Calculated properties

CsK3S2 [P-4m2] by PBEsol -> electron effective mass 0.36 m_e
Al5P3NSb [R3m] by SOGGA -> formation energy -0.30 eV/atom
CaYZn<sub>2</sub>Ge<sub>2</sub> [P-3m1, no. 164], lattice parameters set to CaYCu<sub>2</sub>Ge<sub>2</sub> values by HSE06 -> density of states within about 0.2 eV of the Fermi level 0.279 states/eV per atom
Be2Si2PAs3 [C2] by HSE06 -> electron effective mass 0.35 m_e